DFT results

| crystal | space group | case | functional | calculated band gap Eg [eV] |
|---|---|---|---|---|
| Al3In3P2N3Sb | Pmm2 | -0.5% biaxial strain in the (100) plane | MVS | 0.00 |